Calculated properties

| Crystal | System | Functional | Remark | Result |
|---|---|---|---|---|
| the gas-phase reaction AsH2(NCO) → AsH2 + NCO | - | a collision-limit estimate on CCSD(T)//PBE0-D3(BJ) | not checked against measurements | log10 of an upper bound on the high-pressure rate constant in s⁻¹ (200 °C) -15.9; log10 of an upper bound on the high-pressure rate constant in s⁻¹ (300 °C) -10.0; log10 of an upper bound on the high-pressure rate constant in s⁻¹ (400 °C) -5.9 |
| the gas-phase reaction YCp2(NCO) → YCp2 + NCO | - | a collision-limit estimate on r²SCAN-D4//PBE0-D3(BJ) | not checked against measurements | log10 of an upper bound on the high-pressure rate constant in s⁻¹ (200 °C) -39.1; log10 of an upper bound on the high-pressure rate constant in s⁻¹ (300 °C) -29.1; log10 of an upper bound on the high-pressure rate constant in s⁻¹ (400 °C) -22.1 |
| the gas-phase reaction [GaCl2(OH)]2 → 2 GaCl2(OH) | - | a collision-limit estimate on ωB97M-V//PBE0-D3(BJ) | not checked against measurements | log10 of an upper bound on the high-pressure rate constant in s⁻¹ (200 °C) -1.9; log10 of an upper bound on the high-pressure rate constant in s⁻¹ (300 °C) 2.0; log10 of an upper bound on the high-pressure rate constant in s⁻¹ (400 °C) 4.7 |
| gas-phase reaction MoO → Mo + O | - | a collision-limit estimate on ωB97M(2)//PBE0-D3(BJ) | not checked against measurements | log10 of an upper bound on the high-pressure rate constant in s⁻¹ (200 °C) -43.8; log10 of an upper bound on the high-pressure rate constant in s⁻¹ (300 °C) -33.5; log10 of an upper bound on the high-pressure rate constant in s⁻¹ (400 °C) -26.3 |
| gas-phase reaction BMe2(iBu) → BMe2 + iBu | - | a collision-limit estimate on ωB97M(2)//PBE0-D3(BJ) | not checked against measurements | log10 of an upper bound on the high-pressure rate constant in s⁻¹ (200 °C) -26.8; log10 of an upper bound on the high-pressure rate constant in s⁻¹ (300 °C) -18.6; log10 of an upper bound on the high-pressure rate constant in s⁻¹ (400 °C) -12.8 |
| gas-phase reaction Zn(iPr)2 → Zn(iPr) + iPr | - | a collision-limit estimate on PBE0-D3(BJ) | not checked against measurements | log10 of an upper bound on the high-pressure rate constant in s⁻¹ (200 °C) -5.6; log10 of an upper bound on the high-pressure rate constant in s⁻¹ (300 °C) -1.2; log10 of an upper bound on the high-pressure rate constant in s⁻¹ (400 °C) 2.0 |
| gas-phase reaction W(PF3)4 → W(PF3)3 + PF3 | - | a collision-limit estimate on r²SCAN-D4//PBE0-D3(BJ) | not checked against measurements | log10 of an upper bound on the high-pressure rate constant in s⁻¹ (200 °C) -1.4; log10 of an upper bound on the high-pressure rate constant in s⁻¹ (300 °C) 2.2; log10 of an upper bound on the high-pressure rate constant in s⁻¹ (400 °C) 4.6 |
| gas-phase reaction GeCl3(NEtMe) → GeCl2(NEtMe) + Cl | - | a collision-limit estimate on ωB97M(2)//PBE0-D3(BJ) | not checked against measurements | log10 of an upper bound on the high-pressure rate constant in s⁻¹ (200 °C) -23.9; log10 of an upper bound on the high-pressure rate constant in s⁻¹ (300 °C) -16.7; log10 of an upper bound on the high-pressure rate constant in s⁻¹ (400 °C) -11.7 |
| the gas-phase reaction AlMe2(NSi2H6) → AlMe2 + NSi2H6 | NSi2H6: disilylamido | a collision-limit estimate on r²SCAN-D4//PBE0-D3(BJ) | not checked against measurements | log10 of an upper bound on the high-pressure rate constant in s⁻¹ (200 °C) -30.5; log10 of an upper bound on the high-pressure rate constant in s⁻¹ (300 °C) -21.8; log10 of an upper bound on the high-pressure rate constant in s⁻¹ (400 °C) -15.7 |
| gas-phase reaction [Zn(SiH3)2]2 → 2 Zn(SiH3)2 | - | a collision-limit estimate on PBE0-D3(BJ) | not checked against measurements | log10 of an upper bound on the high-pressure rate constant in s⁻¹ (200 °C) 12.2; log10 of an upper bound on the high-pressure rate constant in s⁻¹ (300 °C) 13.0 |
| gas-phase reaction GeH3I → GeH3 + I | - | a collision-limit estimate on PBE0-D3(BJ) | not checked against measurements | log10 of an upper bound on the high-pressure rate constant in s⁻¹ (200 °C) -14.0; log10 of an upper bound on the high-pressure rate constant in s⁻¹ (300 °C) -8.7; log10 of an upper bound on the high-pressure rate constant in s⁻¹ (400 °C) -5.0 |
| gas-phase reaction BMe2(OSiH3) → BMe(OSiH3) + Me | - | a collision-limit estimate on ωB97M(2)//PBE0-D3(BJ) | not checked against measurements | log10 of an upper bound on the high-pressure rate constant in s⁻¹ (200 °C) -29.2; log10 of an upper bound on the high-pressure rate constant in s⁻¹ (300 °C) -20.9; log10 of an upper bound on the high-pressure rate constant in s⁻¹ (400 °C) -15.1 |
| gas-phase reaction Co(CO)2(NO)(PH3) → Co(CO)(NO)(PH3) + CO | - | a collision-limit estimate on r²SCAN-D4//PBE0-D3(BJ) | not checked against measurements; the functionals disagree widely; the program warned about an electronic state | log10 of an upper bound on the high-pressure rate constant in s⁻¹ (200 °C) -3.6; log10 of an upper bound on the high-pressure rate constant in s⁻¹ (300 °C) 0.2; log10 of an upper bound on the high-pressure rate constant in s⁻¹ (400 °C) 2.9 |
| gas-phase reaction AlMeCl2(NH2Me) → AlMeCl2 + MeNH2 | - | a collision-limit estimate on r²SCAN-D4//PBE0-D3(BJ) | not checked against measurements | log10 of an upper bound on the high-pressure rate constant in s⁻¹ (200 °C) 1.6; log10 of an upper bound on the high-pressure rate constant in s⁻¹ (300 °C) 4.4; log10 of an upper bound on the high-pressure rate constant in s⁻¹ (400 °C) 6.4 |
| the gas-phase reaction BCl3(thf) → BCl3 + THF | thf: tetrahydrofuran | a collision-limit estimate on ωB97M-V//PBE0-D3(BJ) | not checked against measurements | log10 of an upper bound on the high-pressure rate constant in s⁻¹ (200 °C) 10.3; log10 of an upper bound on the high-pressure rate constant in s⁻¹ (300 °C) 11.7; log10 of an upper bound on the high-pressure rate constant in s⁻¹ (400 °C) 12.7 |
| gas-phase reaction AlH2(vinyl) → AlH2 + vinyl | - | a collision-limit estimate on ωB97M(2)//PBE0-D3(BJ) | not checked against measurements | log10 of an upper bound on the high-pressure rate constant in s⁻¹ (200 °C) -24.5; log10 of an upper bound on the high-pressure rate constant in s⁻¹ (300 °C) -17.1; log10 of an upper bound on the high-pressure rate constant in s⁻¹ (400 °C) -11.9 |
| gas-phase reaction BMe2(OEt) → BMe2 + OEt | - | a collision-limit estimate on ωB97M(2)//PBE0-D3(BJ) | not checked against measurements | log10 of an upper bound on the high-pressure rate constant in s⁻¹ (200 °C) -43.2; log10 of an upper bound on the high-pressure rate constant in s⁻¹ (300 °C) -32.1; log10 of an upper bound on the high-pressure rate constant in s⁻¹ (400 °C) -24.3 |
| the gas-phase reaction CoCp(CO)(NCMe) → CoCp(CO) + MeCN | NCMe: acetonitrile | a collision-limit estimate on PBE0-D3(BJ) | not checked against measurements; a ground state's spin is unsure; at the collision or kT/h limit | log10 of an upper bound on the high-pressure rate constant in s⁻¹ (200 °C) 13.0; log10 of an upper bound on the high-pressure rate constant in s⁻¹ (300 °C) 13.1; log10 of an upper bound on the high-pressure rate constant in s⁻¹ (400 °C) 13.1 |
| gas-phase reaction InH2(NHMe) → InH2 + NHMe | - | a collision-limit estimate on PBE0-D3(BJ) | not checked against measurements | log10 of an upper bound on the high-pressure rate constant in s⁻¹ (200 °C) -12.4; log10 of an upper bound on the high-pressure rate constant in s⁻¹ (300 °C) -7.1; log10 of an upper bound on the high-pressure rate constant in s⁻¹ (400 °C) -3.4 |
| the gas-phase reaction AlMeCl2(OH2) → AlMeCl2 + H2O | - | a collision-limit estimate on PBE0-D3(BJ) | not checked against measurements | log10 of an upper bound on the high-pressure rate constant in s⁻¹ (200 °C) 6.4; log10 of an upper bound on the high-pressure rate constant in s⁻¹ (300 °C) 8.2; log10 of an upper bound on the high-pressure rate constant in s⁻¹ (400 °C) 9.5 |
| the gas-phase reaction Al(CF3)Cl2 → AlCl2 + CF3 | - | a collision-limit estimate on ωB97M-V//PBE0-D3(BJ) | not checked against measurements | log10 of an upper bound on the high-pressure rate constant in s⁻¹ (200 °C) -17.9; log10 of an upper bound on the high-pressure rate constant in s⁻¹ (300 °C) -11.6; log10 of an upper bound on the high-pressure rate constant in s⁻¹ (400 °C) -7.2 |
| the gas-phase reaction BiCl2(NiPr2) → BiCl2 + NiPr2 | - | a collision-limit estimate on ωB97M(2)//PBE0-D3(BJ) | not checked against measurements | log10 of an upper bound on the high-pressure rate constant in s⁻¹ (200 °C) -1.6; log10 of an upper bound on the high-pressure rate constant in s⁻¹ (300 °C) 2.2; log10 of an upper bound on the high-pressure rate constant in s⁻¹ (400 °C) 4.8 |
| the gas-phase reaction ZnF → Zn + F | - | a collision-limit estimate on r²SCAN-D4//PBE0-D3(BJ) | not checked against measurements | log10 of an upper bound on the high-pressure rate constant in s⁻¹ (200 °C) -19.3; log10 of an upper bound on the high-pressure rate constant in s⁻¹ (300 °C) -13.4; log10 of an upper bound on the high-pressure rate constant in s⁻¹ (400 °C) -9.3 |
| gas-phase reaction Ti(nPr)Cl3 → TiCl3 + nPr | - | a collision-limit estimate on ωB97M(2)//PBE0-D3(BJ) | not checked against measurements | log10 of an upper bound on the high-pressure rate constant in s⁻¹ (200 °C) -4.4; log10 of an upper bound on the high-pressure rate constant in s⁻¹ (300 °C) -0.3; log10 of an upper bound on the high-pressure rate constant in s⁻¹ (400 °C) 2.7 |
| gas-phase reaction Cu(hfac)(vtms) → Cu(vtms) + hfac | hfac: hexafluoroacetylacetonato, vtms: vinyltrimethylsilane | a collision-limit estimate on CCSD(T)//PBE0-D3(BJ) | not checked against measurements | log10 of an upper bound on the high-pressure rate constant in s⁻¹ (200 °C) -35.8; log10 of an upper bound on the high-pressure rate constant in s⁻¹ (300 °C) -25.8; log10 of an upper bound on the high-pressure rate constant in s⁻¹ (400 °C) -18.7 |
| gas-phase reaction [Pb(NMe2)2]2 → 2 Pb(NMe2)2 | - | a collision-limit estimate on r²SCAN-D4//PBE0-D3(BJ) | not checked against measurements | log10 of an upper bound on the high-pressure rate constant in s⁻¹ (200 °C) 5.1; log10 of an upper bound on the high-pressure rate constant in s⁻¹ (300 °C) 7.8; log10 of an upper bound on the high-pressure rate constant in s⁻¹ (400 °C) 9.6 |
| gas-phase reaction GaH2(tBu) → GaH2 + tBu | - | a collision-limit estimate on CCSD(T)//PBE0-D3(BJ) | not checked against measurements | log10 of an upper bound on the high-pressure rate constant in s⁻¹ (200 °C) -12.3; log10 of an upper bound on the high-pressure rate constant in s⁻¹ (300 °C) -7.0; log10 of an upper bound on the high-pressure rate constant in s⁻¹ (400 °C) -3.3 |
| gas-phase reaction InH2(OMe) → InH(OMe) + H | - | a collision-limit estimate on ωB97M(2)//PBE0-D3(BJ) | not checked against measurements | log10 of an upper bound on the high-pressure rate constant in s⁻¹ (200 °C) -15.1; log10 of an upper bound on the high-pressure rate constant in s⁻¹ (300 °C) -9.5; log10 of an upper bound on the high-pressure rate constant in s⁻¹ (400 °C) -5.5 |
| gas-phase reaction Ga(SiCl3)Cl2 → GaCl2 + SiCl3 | - | a collision-limit estimate on ωB97M(2)//PBE0-D3(BJ) | not checked against measurements | log10 of an upper bound on the high-pressure rate constant in s⁻¹ (200 °C) -12.4; log10 of an upper bound on the high-pressure rate constant in s⁻¹ (300 °C) -6.9; log10 of an upper bound on the high-pressure rate constant in s⁻¹ (400 °C) -3.1 |
| the gas-phase reaction TaCl4(NMe2) → TaCl4 + NMe2 | - | a collision-limit estimate on r²SCAN-D4//PBE0-D3(BJ) | not checked against measurements | log10 of an upper bound on the high-pressure rate constant in s⁻¹ (200 °C) -13.1; log10 of an upper bound on the high-pressure rate constant in s⁻¹ (300 °C) -7.5; log10 of an upper bound on the high-pressure rate constant in s⁻¹ (400 °C) -3.6 |
| the gas-phase reaction GeCl3(Me-amd) → GeCl2(Me-amd) + Cl | Me-amd: N,N'-dimethylacetamidinato | a collision-limit estimate on r²SCAN-D4//PBE0-D3(BJ) | not checked against measurements | log10 of an upper bound on the high-pressure rate constant in s⁻¹ (200 °C) -21.5; log10 of an upper bound on the high-pressure rate constant in s⁻¹ (300 °C) -14.7; log10 of an upper bound on the high-pressure rate constant in s⁻¹ (400 °C) -9.9 |
| gas-phase reaction Sn(SiH3)4 → Sn(SiH3)3 + SiH3 | - | a collision-limit estimate on ωB97M(2)//PBE0-D3(BJ) | not checked against measurements | log10 of an upper bound on the high-pressure rate constant in s⁻¹ (200 °C) -10.8; log10 of an upper bound on the high-pressure rate constant in s⁻¹ (300 °C) -5.6; log10 of an upper bound on the high-pressure rate constant in s⁻¹ (400 °C) -1.9 |